[PBE] Zn3S2Te (P3m1) (remark: doubtful: the gap is so narrow that the bands may be inverted): hole effective mass (harmonic mean over directions) = 0.215 m₀
[rev-vdW-DF2] AlB3As4 (Pmm2): hole effective mass (harmonic mean over directions) = 0.469 m₀
[rev-vdW-DF2] Al2B2N3P (Pmm2): hole effective mass (harmonic mean over directions) = 0.715 m₀
[PBEsol] MgCdSn2O6 (R3), -2% biaxial strain in the (0001) plane: hole effective mass (harmonic mean over directions) = 1.944 m₀, energy relative to the unstrained structure = 10.79 meV per atom, average in-plane stress (tensile positive) = -6.985 GPa
[r²SCAN] TiSi2O6 (C222), +1.5% biaxial strain in the (001) plane (remark: doubtful): hole effective mass (harmonic mean over directions) = 2.247 m₀
[PBEsol] h-BN (P6_3/mmc), +1.6% uniaxial strain along [11-20] (remark: doubtful): hole effective mass (harmonic mean over directions) = 0.990 m₀
[PBE] Ba3B2As4 (P2_12_12_1), -1% biaxial strain in the (010) plane: hole effective mass (harmonic mean over directions) = 1.172 m₀
[PBE] beta-Si3N4 (P63/m), +3% shear strain between [1-100] and [11-20]: hole effective mass (harmonic mean over directions) = 1.043 m₀, energy relative to the unstrained structure = 3.280 meV per atom, shear stress = 3.299 GPa
[PBEsol] Ga3P2N (Cmc2_1), +2.4% uniaxial strain along [001]: hole effective mass (harmonic mean over directions) = 0.304 m₀, energy relative to the unstrained structure = 6.363 meV per atom, σ_uniaxial (tensile > 0) = 5.109 GPa
[PBEsol] SnRb2As2 (Ibam): hole effective mass (harmonic mean over directions) = 1.020 m₀
[mBJ] AlBiO3 (R3m), +1.5% biaxial strain in the (0001) plane: hole effective mass (harmonic mean over directions) = 1.528 m₀
[r²SCAN] SnTiBa2O6 (P4/mmm), +2.4% uniaxial strain along [001] (remark: doubtful): hole effective mass (harmonic mean over directions) = 1.162 m₀
[PBE] sinoite (Si2N2O), +2.4% uniaxial strain along [100], other dimensions held: hole effective mass (harmonic mean over directions) = 1.900 m₀
[PBEsol] Hf2GeSiO8 (I-4), +1.5% uniaxial strain along [100]: hole effective mass (harmonic mean over directions) = 1.354 m₀, energy relative to the unstrained structure = 2.065 meV per atom, σ_uniaxial (tensile > 0) = 4.659 GPa
[LDA] CuAgCl2 (P3m1): hole effective mass (harmonic mean over directions) = 0.652 m₀, shear modulus (VRH average) = 6.63 GPa, Young's modulus (Voigt–Reuss–Hill average) = 19.11 GPa, second-order elastic constant C11 = 56.02 GPa, second-order elastic constant C12 = 45.32 GPa
[LDA] AlScO3 (Pm-3m): hole effective mass (harmonic mean over directions) = 0.625 m₀